transition-state theory on r²SCAN+rVV10 gives H2O adsorbed on a full inhibitor layer of (dimethylamino)trimethylsilane (bound by SiMe3(NMe2) + H* → SiC3H9* + C2H7N; 0.7 per nm²) on methylated amorphous SiO2 (a model of SiOCH), with 2.8 Si-CH3 and 1.4 OH per nm² (1.45 nm² cell, gas at 10 Pa) (remark: this method missed its lab check on layers' densities and losses; one patch of a glass that a learned potential made; the slab may have a lower form) a lg θeq for molecular adsorption at 250 °C, with no reactions considered of -7.4. r²SCAN on r²SCAN+rVV10 geometries gives a surface W atom (bonded to 10 W, and to N of the adsorbate; 0.1 Å above the adsorbate-free surface's top heavy atom; one of 2 alike) beside intact adsorbed SiMe2(NMe2)2 on W(110) (clean surface) (areal coverage of 0.88 per square nanometer) (remark: at best metastable, as a reacted form is lower) an initial-state Bader charge of W (no core hole) of 0.18 e, a final-state partial charge on W from Bader analysis, including the charge of the core hole of -0.40 e and a peak-to-peak variation of the initial-state tungsten 4f7/2 shift among like atoms of 0.06 eV. harmonic transition-state theory on r²SCAN+rVV10//rev-vdW-DF2 gives the reaction cyclo[C(C(C)(CH2))CHCHC(CO)CHCH]* → cyclo[C(CC)CHCHC(CO)CHCH]* + CH2* on Ru(10-11) (remark: the same calculation in rev-vdW-DF2 missed its lab check on barriers) a log10 of the forward rate coefficient in s⁻¹ at 200 °C of 3.4, a log10 of the forward rate coefficient in s⁻¹ at 300 °C of 5.2, a log10 of the forward rate coefficient in s⁻¹ at 400 °C of 6.4 and a base-10 logarithm of the per-site reverse rate constant in s⁻¹ at 300 °C and unit coverages of 4.3. rev-vdW-DF2 predicts that the conversion of adsorbed CH3CH and adsorbed oxygen into adsorbed CH3C and adsorbed OH on Mo(111) (remark: this method missed its lab check) has an activation energy Ea (reference: reactants adsorbed separately) of 0.73 eV. r²SCAN+rVV10 predicts that a vacuum-separated ZrO2 (101) slab containing 8 cation planes and constructed from the non-centrosymmetric orthorhombic structure (space group Pca2_1) (polar c axis, 1×2 supercell, 3 F⁻ adsorbed on the positive surface and as many O replaced by F on the negative surface per 74 Å² cell) (remark: not checked against measurements; the k-mesh can miss a band edge) has an Eea relative to the bulk conduction-band edge (positively polarised face) of 3.39 eV and an electron affinity E_vac − EC (bulk EC, surface with negative bound polarization charge) of 2.20 eV. r²SCAN on r²SCAN+rVV10 geometries gives an N atom (bonded to N and 2 C, and to Cu of the surface) of intact adsorbed Me2NNH2 on Cu(111) (clean surface) (areal coverage of 1.14 per square nanometer) an initial-state Bader charge of N (no core hole) of -0.78 e. r²SCAN predicts that O at an interstitial site in a-InGaZnO4 (peroxide-type site, coordination in charge state 0: O_a (Ga 1.91 Å, In 2.63 Å), O_b (In 2.17 Å, In 2.24 Å)) (remark: a learned potential made the glass; not checked against measurements, and a related check on crystals missed; a single hole may be bound too weakly; one site in one model; includes a lasting rearrangement of the glass; a lower form of another sort isn't counted) has a trap depth Ec − Et (0/−) of 0.36 eV, a trap depth Ec − Et (−/2−) of 1.23 eV, a trap level Et − Ev (0/−) of 0.93 eV and a trap level Et − Ev (−/2−) of 0.06 eV. r²SCAN-D4/SMD//B3LYP-D4 predicts that HOCl oxidation of the Si–H bond of the Si model cluster Si(SiH3)3–H in water (etchant conc. 1 M, single-step oxidation, 3 added explicit H₂O) (remark: this method missed its lab check; B3LYP-D4 and ωB97M-V disagree, so the saddle may be misplaced) has a Gibbs energy of activation at 25 °C taken as the largest increase from the reactants or any preceding minimum of 79.5 kJ mol⁻¹ and a common logarithm of the transition-state theory (TST) rate per bond per second in 1 molar etchant at 25 °C of -1.1. optB88-vdW//rev-vdW-DF2 gives the reaction IrH(PF3)4* → Ir(PF3)4* + H* on Si-terminated IrSi(011) (axes b < a < c) (remark: this method puts whole depositions too far uphill) a reaction energy relative to isolated adsorbed species, without coadsorbate interactions of -0.31 eV. r²SCAN gives substitutional Au paired with O at an interstitial site (Au_Si–O_i) in diamond cubic elemental silicon (charge state +1, Cs symmetry) a mean O–Si distance over 2 neighbors of the defect O atom in a 64-site cell with one k-point of 1.631 Å and a total magnetic moment (spin contribution) of 0 μ_B. CCSD(T)//ωB97X-D3(BJ) predicts that gaseous Si(OSiH3) (name: (siloxo)silicon) (remark: not checked against measurements) has a vertical ionization energy of 6.70 eV, an adiabatic ionization energy (AIE) of 6.23 eV, an EA_vert of 0.55 eV, an AEA of 0.77 eV and a vertical detachment energy (VDE) of the anion of 1.00 eV. rev-vdW-DF2 gives the reaction Al(dmap)(CH3)* → Al(dmap)* + CH3* on Al-terminated θ-CuAl2(001) (dmap: 1-dimethylamino-2-propoxide) (remark: this method missed its lab check) an activation barrier relative to the adsorbed reactant of 0.51 eV. HISS gives an O vacancy in the near-interface region of amorphous HfO2 on a single WS2 layer (at a depth of 3.2 Å in amorphous HfO2 from interface 1, 3-fold coordinated by Hf) (remark: one site in one model; a lower structure may be missing; the same calculation in HSE06 missed its lab check) an effective correlation energy U for defect charge q = +1 of 1.08 eV. CCSD(T)//ωB97X-D3(BJ) predicts that the gas-phase dissociative ionization e⁻ + MgMeCl → MgCl⁺ + CH3 + 2 e⁻ (remark: not checked against measurements) has a thermochemical threshold at 0 K of 10.44 eV. scalar-relativistic Hartree-Fock predicts that an isolated pair of neutral Lu and Au atoms (lowest electronic state found, relative to the separate atoms) (remark: not checked against measurements) has a potential energy of interaction with the atoms 1 Å apart of 292.4 eV, a potential energy of interaction with the atoms 1.1 Å apart of 181.4 eV, a potential energy of interaction with the atoms 1.2 Å apart of 114.8 eV, a potential energy of interaction with the atoms 1.3 Å apart of 73.72 eV, a potential energy of interaction with the atoms 1.4 Å apart of 47.69 eV and a potential energy of interaction with the atoms 1.5 Å apart of 30.98 eV. GGA-PBEsol gives a 4-atom Cu cluster on bare bixbyite In2O3(111) (minimum-energy configuration found, non-reacted with the surface) (remark: the same calculation in r2SCAN+rVV10 missed its lab check) an Eb = [n E_adatom/slab − E_cluster/slab − (n − 1) E_slab]/n of 0.04 eV, a single-atom removal energy, referenced to an isolated adatom on the surface of 0.33 eV, an energy per atom relative to the bulk metal of 1.01 eV and a binding energy per atom relative to free atoms (positive = bound) of 3.07 eV. r²SCAN gives an O2_i molecule in a-In-Ga-Zn-O at an In:Ga:Zn atomic ratio of 2:1:1 (at a site next to a void, relaxing in charge state 0 to triplet O2 with one O not bonded to any metal and the other bonded to Zn at 2.49 Å, Fermi level at the CBM, relative to O2 gas) (remark: a learned potential made the glass; not checked against measurements, and a related check on crystals missed; without dispersion; one site in one model; includes a lasting rearrangement of the glass) an energy required to form the defect in charge state -2 of 0.05 eV. scalar-relativistic PBE0 gives the Si + Pb system (two neutral atoms in free space) (lowest potential curve found, separated-atom asymptote set to zero) (remark: not checked against measurements) a potential energy of interaction with the atoms 0.25 Å apart of 10673.5 eV, a potential energy of interaction with the atoms 0.3 Å apart of 6860.7 eV, a potential energy of interaction with the atoms 0.35 Å apart of 4638.0 eV, a potential energy of interaction with the atoms 0.4 Å apart of 3242.6 eV, a potential energy of interaction with the atoms 0.45 Å apart of 2315.1 eV and a potential energy of interaction with the atoms 0.5 Å apart of 1686.9 eV. RPBE predicts that the Si-terminated CoSi2(111)/Ru(0001) coincidence interface containing interstitial O (areal solute density 1/0.86 nm⁻², commensurate 7:13 surface cells, θ = 5.2°, ε(Ru) = 2%, 2%) (remark: not checked against measurements; an idealized interface, with no sites tried inside the Ru) has an E_seg at the most stable site, relative to a bulk CoSi2 interstitial site (negative = bound) of -0.82 eV. RPBE predicts that interstitial C at the coincidence interface of tetragonal MoSi2(110) with N-terminated wurtzite AlN(000-1) (one solute atom per 0.71 nm², matched at 4:9 surface cells, rotated by 0.1°, AlN strained by -2.8% and -3.1%) (remark: the same calculation in r2SCAN missed its lab check; an idealized interface, with no sites tried inside the AlN; the fracture surfaces are metastable; the conductor would break within itself first; includes a transfer of charge that parted faces wouldn't have) has a Δ(2γ_int) per solute atom in the Rice-Wang model, solute on the AlN fracture surface (negative = embrittling) of -2.97 eV. r²SCAN+rVV10 gives CH4 on GaN(0001), top Ga atoms three-quarters NH2-terminated and one-quarter NH3-terminated (non-dissociative adsorption, θ = 0.95 nm⁻²) (remark: the slab has an unscreened polarization field) an E_def,surf of 0.00 eV, an adsorbate distortion energy of 0.00 eV, an interaction energy between the deformed adsorbate and the deformed surface of -0.14 eV, a nonlocal dispersion component of E_ads of -0.09 eV, a ZPE change on adsorption of 0.03 eV and a highest harmonic ν̃ of the adsorbate of 3146 cm-1. HSE06 on r²SCAN geometries gives an O atom (bonded to 4 In; to 3 In without the defect; 3.67 Å from the defect) at interstitial H (charge -1; as a hydroxyl; nearest metals In at 2.4 Å, In at 2.5 Å, In at 2.6 Å, In at 2.7 Å and In at 2.9 Å) in amorphous multicomponent oxide with In, Ga and Zn cations in a mole ratio of 10:1:1 (remark: such values missed their lab check; a learned potential made the glass; the structure isn't a minimum in HSE06; it may ionize in a larger cell; metals trap two of the electrons, and in HSE06 such forms are almost never as stable as charge +1; includes a lasting rearrangement of the glass) a ¹⁷O quadrupolar coupling constant C_Q of -2.25 MHz. r²SCAN predicts that Ta (Im-3m) (in tension along [110], other stresses relaxed) (remark: past the first instability in r2SCAN) has a strain energy at 25% tensile strain of 465.6 meV per atom, a strain energy at 27.5% tensile strain of 548.8 meV per atom, a strain energy at 30% tensile strain of 634.7 meV per atom, a strain energy at 32.5% tensile strain of 722.2 meV per atom, a strain energy at 35% tensile strain of 810.3 meV per atom and a strain energy at 37.5% tensile strain of 897.9 meV per atom. PW6B95-D3(BJ)//ωB97X-D3(BJ) gives the product complex of the gas-phase reaction Al(CH3CH(CH3)O)(CH3)2 + Si(OH)2(OSiH3)2 → Al(OSi(OH)(OSiH3)2)(CH3)2 + CH3CH(CH3)OH (singlet; second reactant: a molecular model of a geminal silanol; surface modeled: silica) (remark: not checked against measurements) an enthalpy at 298 K with respect to the infinitely separated reactants of -154.0 kJ mol⁻¹.